With GGA-PBEsol, we obtain for Al6N3P2As [Pmm2] a heat of formation of -0.54 eV/atom.

Calculations on TaCo2In [P4/mmm, no. 123] with PET-OMat-S (machine-learned potential) yield a heat of formation of -0.12 eV/atom.

With BEEF-vdW, we obtain for AgAu3Sn [C2/c] a heat of formation of -0.06 eV/atom.

With HSE06, we obtain for Cs3RbSe2 [Fmmm, no. 69] a heat of formation of -1.17 eV/atom.

Calculations on TiSn2PtS8 [Cm, no. 8] with rev-vdW-DF2 yield a heat of formation of -0.71 eV/atom.

Calculations on Al2SnI6 [R3] with LDA (remark: doubtful: it includes the strain energy of another functional's geometry) yield a heat of formation of -0.84 eV/atom.

With SCAN, we obtain for Lu2ScNbO7 [Cm] (remark: doubtful: it includes the strain energy of another functional's geometry) a heat of formation of -3.59 eV/atom.

Calculations on NbVN2 [Fdd2, no. 43] with MS2 (remark: doubtful: it includes the strain energy of another functional's geometry) yield a heat of formation of -1.13 eV/atom.

Calculations on Y2LaScS6 [C2/m] with GGA-PBEsol yield a heat of formation of -2.08 eV/atom.

Calculations on C6H6GaIO2 [P-1, no. 2] with r2SCAN+D3(BJ) yield a heat of formation of -0.34 eV/atom.

With SCAN+rVV10, we obtain for BaIn2O4 [R-3m, no. 166] (remark: doubtful: it includes the strain energy of another functional's geometry) a heat of formation of -2.09 eV/atom.

Calculations on Pt2NiRu3 [R3m] with optB86b-vdW (remark: doubtful: it includes the strain energy of another functional's geometry) yield a heat of formation of 0.60 eV/atom.

Calculations on MoRu6Co [Cmm2, no. 35] with LDA (remark: doubtful: it includes the strain energy of another functional's geometry) yield a heat of formation of 0.03 eV/atom.

Calculations on KNaBeGeBr6 [R3] with PET-MAD-S 1.6+D3(BJ) (machine-learned potential) yield a heat of formation of -1.42 eV/atom.

Calculations on LaMnAl6 [P4/mmm] with MACE-MPA-0 (machine-learned potential) yield a heat of formation of -0.26 eV/atom.

Calculations on TiMo5 [Cmmm, no. 65] with PET-OMat-S (machine-learned potential) yield a heat of formation of -0.11 eV/atom.

With LAK, we obtain for TiPtNi2Si4 [Pm, no. 6] (remark: doubtful: it includes the strain energy of another functional's geometry) a heat of formation of -0.35 eV/atom.

With r²SCAN, we obtain for LaCdPb [P6_3mc, no. 186] a heat of formation of -0.55 eV/atom.

Calculations on W2RuPt [P4/mmm, no. 123] with r²SCAN yield a heat of formation of -0.15 eV/atom.

With GGA-PBEsol, we obtain for Ag3CrH6 [C2/m, no. 12] a heat of formation of 0.26 eV/atom.

Calculations on Lu2Cu2SrPbSe6 [Amm2, no. 38] with MS-PBEl (remark: doubtful: it includes the strain energy of another functional's geometry) yield a heat of formation of -1.23 eV/atom.

Calculations on Rb2PbTe2 [Ibam, no. 72] with PET-OMat-S (machine-learned potential) yield a heat of formation of -0.78 eV/atom.

Calculations on Ca2Ni4AgAs3 [P-4m2, no. 115] with PET-OMat-S (machine-learned potential) yield a heat of formation of -0.53 eV/atom.

With r2SCAN-L, we obtain for GaAs5 [Cc, no. 9] (remark: doubtful: it includes the strain energy of another functional's geometry) a heat of formation of 0.03 eV/atom.

Calculations on Mo2CrTiN4 [P-3m1] with r2SCAN+rVV10 yield a heat of formation of -0.89 eV/atom.

Calculations on MgPb3S3Se [R3m, no. 160] with SevenNet-l3i5 (machine-learned potential) yield a heat of formation of -0.72 eV/atom.

With GGA-PBEsol, we obtain for Ba2RuBiO6 [Fm-3m, no. 225] (remark: not the ground state) a heat of formation of -1.93 eV/atom.

With GGA-PBEsol, we obtain for RhPt5Ni4 [P4/mmm] a heat of formation of -0.07 eV/atom.

With GGA-PBEsol, we obtain for Mg2Ir4InGe3 [P-4m2, no. 115] a heat of formation of -0.28 eV/atom.

Calculations on NiPdSi [P4/nmm] with RPA@r2SCAN yield a heat of formation of -0.40 eV/atom.

With HSE06, we obtain for In4Sn4Bi3Sb [P-43m, no. 215] (remark: doubtful: it includes the strain energy of another functional's geometry) a heat of formation of 0.15 eV/atom.

With GGA-PBEsol, we obtain for In2AlSb2As [Cm, no. 8] a heat of formation of -0.14 eV/atom.